Simulation summary

Al5S6 (space group C2/m, monoclinic); DFT-HSE06; theoretical band-gap energy 0.00 eV
Ca2LaIr(100) surface (space group Pnma, orthorhombic), 7.5 Å film; HSEsol; theoretical band-gap energy 0.00 eV
SiTe (space group Cmc21, orthorhombic); r²SCAN+D3(BJ); theoretical band-gap energy 0.66 eV; vs lab value: SiTe (amorphous): optical gap = 1.24 eV (mobility edge to mobility edge transition, pump-probe reflectivity)
Hg6ZnCd5Se4Te8 (space group Fmm2, orthorhombic); DFT-HSE06; theoretical band-gap energy 0.50 eV